First-principles data

compound, space group, functional, computed electronic band gap [eV]
monoclinic GaAg2, P2/m, PBEsol, 0.00